r²SCAN+rVV10 gives a Pca2_1 HfO2 (001) slab in vacuum (6 cation layers) (polar axis along c, 2 × (O → 2 F) per face per 26 Å² cell, face polarity as cut) (remark: not checked against measurements; the film left that phase as it relaxed, and what it became depends on the search) a cation-plane spacing d(1–2), numbered inwards from the face at the positive end of the polarisation of 2.811 angstrom, a cation-plane spacing d(2–3), numbered inwards from the face at the positive end of the polarisation of 2.307 angstrom, a cation-plane spacing d(3–4), numbered inwards from the face at the positive end of the polarisation of 2.821 angstrom, a cation-plane spacing d(4–5), numbered inwards from the face at the positive end of the polarisation of 2.307 angstrom and a cation-plane spacing d(5–6), numbered inwards from the face at the positive end of the polarisation of 2.811 angstrom.
r²SCAN+rVV10 gives a Pca2_1 Hf0.5Zr0.5O2 (100) slab in vacuum (6 cation layers) (polar axis [001], Hf planes alternating with Zr planes, O → 2 Cl substitution at a coverage of 1 per 26 Å² on each surface) (remark: not checked against measurements) a cation-plane spacing d(1–2), numbered inwards from the face at the positive end of the polarisation of 2.577 angstrom, a cation-plane spacing d(2–3), numbered inwards from the face at the positive end of the polarisation of 2.620 angstrom, a cation-plane spacing d(3–4), numbered inwards from the face at the positive end of the polarisation of 2.618 angstrom, a cation-plane spacing d(4–5), numbered inwards from the face at the positive end of the polarisation of 2.621 angstrom and a cation-plane spacing d(5–6), numbered inwards from the face at the positive end of the polarisation of 2.589 angstrom.
r²SCAN+rVV10 predicts that a Pca2_1 ZrO2 (011) slab in vacuum (12 cation layers) (bulk P ∥ c, clean slab, +/− faces set by P as cut) (remark: not checked against measurements; the film left that phase as it relaxed, and what it became depends on the search) has a cation-plane spacing d(1–2), numbered inwards from the face at the positive end of the polarisation of 1.138 angstrom, a cation-plane spacing d(2–3), numbered inwards from the face at the positive end of the polarisation of 2.495 angstrom, a cation-plane spacing d(3–4), numbered inwards from the face at the positive end of the polarisation of 1.308 angstrom, a cation-plane spacing d(4–5), numbered inwards from the face at the positive end of the polarisation of 2.348 angstrom, a cation-plane spacing d(5–6), numbered inwards from the face at the positive end of the polarisation of 1.369 angstrom and a cation-plane spacing d(6–7), numbered inwards from the face at the positive end of the polarisation of 2.310 angstrom.
r²SCAN+rVV10 predicts that a substrate-free TiO2 film (tetragonal rutile, P42/mnm) with (001) orientation and 12 layers of cations (before adsorption) (remark: not checked against measurements) has a distance between cation planes 1 and 2, counting inward from the surface (average of top and bottom faces) of 0.825 angstrom, a distance between cation planes 2 and 3, counting inward from the surface (average of top and bottom faces) of 2.040 angstrom, a distance between cation planes 3 and 4, counting inward from the surface (average of top and bottom faces) of 1.078 angstrom, a distance between cation planes 4 and 5, counting inward from the surface (average of top and bottom faces) of 1.841 angstrom, a distance between cation planes 5 and 6, counting inward from the surface (average of top and bottom faces) of 1.169 angstrom and a distance between cation planes 6 and 7, counting inward from the surface (average of top and bottom faces) of 1.791 angstrom.
r²SCAN+rVV10 predicts that free-standing α-Al2O3 in the corundum structure (R-3c, (0001) slab, thickness = 8 cation layers) (4.8 × 4.8 × 13.0 Å cell setting, surface peroxide formed by adding 1 O per face per 20 Å² cell) (remark: not checked against measurements) has a distance between cation planes 1 and 2, counting inward from the surface (average of top and bottom faces) of 1.908 angstrom, a distance between cation planes 2 and 3, counting inward from the surface (average of top and bottom faces) of 2.232 angstrom, a distance between cation planes 3 and 4, counting inward from the surface (average of top and bottom faces) of 2.160 angstrom and a distance between cation planes 4 and 5, counting inward from the surface (average of top and bottom faces) of 2.157 angstrom.
r²SCAN+rVV10 predicts that a substrate-free SnO2 film (tetragonal rutile, P42/mnm) with (001) orientation and 10 layers of cations (before adsorption) (remark: not checked against measurements) has a distance between cation planes 1 and 2, counting inward from the surface (average of top and bottom faces) of 1.267 angstrom, a distance between cation planes 2 and 3, counting inward from the surface (average of top and bottom faces) of 1.812 angstrom, a distance between cation planes 3 and 4, counting inward from the surface (average of top and bottom faces) of 1.479 angstrom, a distance between cation planes 4 and 5, counting inward from the surface (average of top and bottom faces) of 1.687 angstrom and a distance between cation planes 5 and 6, counting inward from the surface (average of top and bottom faces) of 1.527 angstrom.
r²SCAN+rVV10 predicts that a free-standing (11-20) film of 10 cation layers cut from wurtzite (P63mc) AlN (at -2% biaxial strain, bare) (remark: not checked against measurements) has a distance between cation planes 1 and 2, counting inward from the surface (average of top and bottom faces) of 1.366 angstrom, a distance between cation planes 2 and 3, counting inward from the surface (average of top and bottom faces) of 1.626 angstrom, a distance between cation planes 3 and 4, counting inward from the surface (average of top and bottom faces) of 1.558 angstrom, a distance between cation planes 4 and 5, counting inward from the surface (average of top and bottom faces) of 1.578 angstrom and a distance between cation planes 5 and 6, counting inward from the surface (average of top and bottom faces) of 1.569 angstrom.